DFT results

lead zirconate titanate 50/50 (Pb₂ZrTiO₆) (R3m, no. 160), substitutional Re impurity at the Ti site (Re_Ti) by DFT (r2SCAN) (remark: this charge state isn't settled) → distance from the Re atom to its nearest neighbour, O (charge 0) 2.01 Å, displacement of the Re atom from the lattice site (charge 0) 0.09 Å, distance from the Re atom to its nearest neighbour, O (charge -3) 2.02 Å, displacement of the Re atom from the lattice site (charge -3) 0.09 Å
ordered Mg₀.₅Zn₀.₅O (Pmc2₁, no. 26), substitutional Re impurity at the Mg site (Re_Mg), ordered alloy by DD-RSH-CAM → distance from the Re atom to its nearest neighbour, O (charge +1) 1.91 Å, displacement of the Re atom from the lattice site (charge +1) 0.34 Å, distance from the Re atom to its nearest neighbour, O (charge 0) 1.83 Å, displacement of the Re atom from the lattice site (charge 0) 0.44 Å, distance from the Re atom to its nearest neighbour, O (charge -1) 1.82 Å, displacement of the Re atom from the lattice site (charge -1) 0.48 Å
wurtzite beryllium monoxide, substitutional Re impurity at the Be site (Re_Be) by hybrid DFT (HSE06) → distance from the Re atom to its nearest neighbour, O (charge -3) 1.98 Å, displacement of the Re atom from the lattice site (charge -3) 0.30 Å, distance from the Re atom to its nearest neighbour, O (charge -4) 1.94 Å, displacement of the Re atom from the lattice site (charge -4) 0.46 Å, distance from the Re atom to its nearest neighbour, O (charge -5) 1.99 Å, displacement of the Re atom from the lattice site (charge -5) 0.43 Å
tetragonal lead(II) titanate (P4mm, no. 99), substitutional Re impurity at the Pb site (Re_Pb) by DD-RSH-CAM (remark: this charge state isn't settled) → distance from the Re atom to its nearest neighbour, O (charge +4) 1.64 Å, displacement of the Re atom from the lattice site (charge +4) 0.82 Å, distance from the Re atom to its nearest neighbour, O (charge +2) 1.93 Å, displacement of the Re atom from the lattice site (charge +2) 0.63 Å, distance from the Re atom to its nearest neighbour, O (charge 0) 2.02 Å, displacement of the Re atom from the lattice site (charge 0) 1.46 Å
monoclinic hafnium(IV) oxide, substitutional Re impurity at the Hf site (Re_Hf) by DFT (r2SCAN) → distance from the Re atom to its nearest neighbour, O (charge -4) 2.04 Å, displacement of the Re atom from the lattice site (charge -4) 0.53 Å, distance from the Re atom to its nearest neighbour, O (charge -5) 2.10 Å, displacement of the Re atom from the lattice site (charge -5) 0.60 Å